DFT results

r²SCAN run on orthorhombic GdCu2 [Imma] finished: volume = 17.9 Å³/atom